Computed values

the Ni-Ag-Cu-In compound Ni2AgCuIn2 (P3m1) was studied in PBEsol, where its lattice constant a equals 4.336 Å, its lattice constant c equals 5.462 Å, its density equals 9.680 g/cm³ and its mean distance to the nearest neighbour equals 2.606 Å.